Formula; Space group; Functional; Remark; Formation energy from the elements [eV atom⁻¹]
Mg2Hg2PbGe3As8; No. 5; PET-OMat-S (machine-learned potential); -; -0.1
BaAg2; No. 191; LDA; doubtful: it includes the strain energy of another functional's geometry; -0.2
IrCo2AgAl4; No. 166; HSE06; doubtful: it includes the strain energy of another functional's geometry; -0.4
BaMg2Au4Zn; No. 166; PBEsol; -; -0.5
Zn2Sn2P2BiSb; No. 1; PBEsol; -; 0.0
Ru2Cu3Al5; No. 12; optPBE-vdW; doubtful: it includes the strain energy of another functional's geometry; -0.4
Ta3TiMo5; Cm; PBEsol; -; -0.1
RuRh2Pt; I4/mmm; OFR2; doubtful: it includes the strain energy of another functional's geometry; 0.0
perovskite LuGaO3; -; r2SCAN; -; -3.0
Au2Sn3; R-3c; PET-MAD-S 1.6 (machine-learned potential); -; -0.1
LaSeO3F; No. 2; LDA; doubtful: it includes the strain energy of another functional's geometry; -2.5
LaY3Si4; No. 8; PBEsol; -; -0.9
TaCo5Al4; No. 123; optB86b-vdW; doubtful: it includes the strain energy of another functional's geometry; -0.5
GaAl2In3P3Sb3; No. 25; PET-MAD-S 1.6 (machine-learned potential); -; -0.3
MnZrS3; No. 11; optB86b-vdW; doubtful: it includes the strain energy of another functional's geometry; -1.3
Al6Te7Se; Pm; SG4; doubtful: it includes the strain energy of another functional's geometry; -0.3